First-principles data

- *Ti(NH3)Cl → *Ti(NH2)Cl + *H on the N/Ti-terminated TiN(100) facet: rev-vdW-DF2 (remark: this method puts whole depositions too far uphill) ΔEr (each adsorbed species calculated separately) -0.81 eV
- the gas-phase abstraction Ga(CH3)3 + CH3 → Ga(CH2)(CH3)2 + CH4: transition-state theory with Eckart tunneling on CCSD(T)//ωB97X-D3(BJ) (remark: this method's rates of abstraction were about tenfold off measurements; its basis overbinds saddles with such heavy atoms, so the barrier is probably too low) log10(k∞/cm³ molecule⁻¹ s⁻¹) at 100 °C -18.2, log10(k∞/cm³ molecule⁻¹ s⁻¹) at 200 °C -17.1, log10(k∞/cm³ molecule⁻¹ s⁻¹) at 300 °C -16.3, log10(k∞/cm³ molecule⁻¹ s⁻¹) at 400 °C -15.6
- a single Ni adatom on α-cristobalite SiO2(101) with 4.9 F per nm², unreacted with the surface: DFT-PBEsol (remark: the same calculation in r2SCAN+rVV10 missed its lab check; an atom lies within the surface) adatom binding energy Eb, free-atom reference (positive = bound) 1.67 eV
- amorphous InGaZnO4, In atom (bonded to 6 O; 3.27 Å from the defect) at an O vacancy holding two H (charge 0; as two H on metals; the missing O was bonded to 3 In and 1 Zn; nearest metals In at 1.8 Å, Zn at 2.0 Å, In at 2.2 Å, In at 2.6 Å and Ga at 3.5 Å): DFT (r2SCAN) (remark: not checked against measurements; a learned potential made the glass; includes a lasting rearrangement of the glass; with the core hole its sign may differ) initial-state ΔBE(In 1s) vs. the In mean in the defect-free film -0.25 eV, change in the atom's initial-state In 1s binding energy on introducing the defect -0.26 eV